Computed values

r²SCAN gives a tantalum dopant on a molybdenum site in C4 Mo1 Nb1 Si2 in P3m1 (1 of 4 replaced) a density of states within about 0.4 eV of the Fermi energy of 0.382 states/eV per atom.

GGA-PBEsol gives Lu3ScC3 (lutetium scandium carbide) in Cc a longitudinal wave velocity of the polycrystalline aggregate of 4.264 km s⁻¹, a speed of sound (shear waves, polycrystal) of 2.324 km s⁻¹ and a Debye temperature from elastic constants of 315.4 K.